MnPd₂Au₃Ni₆ (Pmm2) / BEEF-vdW / total magnetic moment per atom 0.59 μB/atom
Ti₂Mn₃Si (P6₃/mmc), (101̄0) facet, film thickness 8.2 Å / r2SCAN (remark: doubtful) / total magnetic moment per atom 0.90 μB/atom
Ti₂NbCo₄Ag (P2/m) / r2SCAN (remark: doubtful) / total magnetic moment per atom 0.31 μB/atom
TmHg (Pm-3m), (110) surface, 5.2 Å film / r2SCAN / total magnetic moment per atom 0.73 μB/atom
YCo₂P₂ (P4/nmm) / r2SCAN / total magnetic moment per atom 0.15 μB/atom
CrRh₂ (P6₃/mmc), (101̄0) facet, film thickness 9.2 Å / r2SCAN (remark: doubtful) / total magnetic moment per atom 0.05 μB/atom
FeMoO₄Cl (P4/nmm), nanosheet, N = 2 layers / r2SCAN+rVV10 (remark: not the ground state) / total magnetic moment per atom 0.71 μB/atom
MgMnP (P4/nmm) / HSEsol / total magnetic moment per atom 1.30 μB/atom
TiVO₄ (Pmma), (110) facet, film thickness 5.3 Å / HSE06 / total magnetic moment per atom 0.17 μB/atom
V2Ti2O7 (P-1), (010) surface, 5.0 Å film / r2SCAN+rVV10 / total magnetic moment per atom 0.36 μB/atom
La₂CoMnO₆ (lanthanum cobalt manganese oxide) (P2₁/c), (010) facet, film thickness 8.1 Å / HSE06 / total magnetic moment per atom 0.60 μB/atom
NbFe (Pm3̄m) / LDA / total magnetic moment per atom 0.47 μB/atom
Co₂PtRh₁₂ (I4/m) / HSE06 / total magnetic moment per atom 0.54 μB/atom
IrCo₆Ni₅ (Immm), (001) facet, film thickness 15.7 Å / LDA / total magnetic moment per atom 1.17 μB/atom
V3C (Pmmn), (100) surface, 6.2 Å film / r2SCAN (remark: doubtful: the run may have ended in a false, metastable or unconverged electronic or spin state) / total magnetic moment per atom 0.45 μB/atom
PtPd₂Ni₄ (R3m), (112̄0) facet, film thickness 6.6 Å / PBEsol / total magnetic moment per atom 0.57 μB/atom
K2VCl3F (Immm), (010) surface, 4.9 Å film / PBEsol+SOC (remark: not the ground state) / total magnetic moment per atom 0.43 μB/atom
Ir₄CoAl₅ (P4/mmm) / PBEsol+SOC / total magnetic moment per atom 0.01 μB/atom
CoOsF₆ (R3̄), (112̄0) facet, film thickness 7.8 Å / HSE06 / total magnetic moment per atom 0.79 μB/atom
FeCo₂Ni₂ (R3m), (112̄0) facet, film thickness 7.4 Å / PBEsol / total magnetic moment per atom 1.48 μB/atom
TiNbAu₈ (P4/m) / PBEsol / total magnetic moment per atom 0.05 μB/atom
SrLaZn₂Si₂, (112̄0)-cut slab, film thickness ~8 Å, plane indexed on the ordered lattice, Ce replacing the outermost La atoms / PBEsol / total magnetic moment per atom 0.08 μB/atom
TaCoAl₂ (P4/mmm), (110) facet, film thickness 6.0 Å / HSE06 / total magnetic moment per atom 0.46 μB/atom
Mo₂Co₃Rh₃ (Pm) / r2SCAN / total magnetic moment per atom 0.38 μB/atom
TaMn (Pm3̄m), (110) facet, film thickness 8.6 Å / PBEsol / total magnetic moment per atom 0.24 μB/atom
Mn₃Si (trimanganese silicide) (Pmmn), (100) facet, film thickness 4.1 Å / HSE06 / total magnetic moment per atom 2.79 μB/atom
Ce₂InGe₂ (P4/mbm) / r2SCAN / total magnetic moment per atom 0.38 μB/atom
ordered Ni₂Sn₀.₅Si₀.₅O₄ (F4̄3m) / TM / total magnetic moment per atom 0.57 μB/atom
VCo₃ (P6₃/mmc), (0001) facet, film thickness 18.0 Å / PBEsol (remark: doubtful) / total magnetic moment per atom 0.24 μB/atom
UAs (Fm-3m), (001) surface, 11.4 Å film / PBEsol / total magnetic moment per atom 1.20 μB/atom
Fe₂P₂O₇ (iron(II) diphosphate) (C2/m), (010) facet, film thickness 8.0 Å / HLE16 / total magnetic moment per atom 0.73 μB/atom
Rh₅Co (P3̄m1), (101̄0) facet, film thickness 6.9 Å / PBEsol / total magnetic moment per atom 0.36 μB/atom